Computed values

optB88-vdW predicts that the (110) surface of TiTaWAl (space group P4mm) (9.2 Å film) has a density of electronic states g(E) within roughly 0.2 eV on either side of the Fermi level of 0.805 states/eV per atom.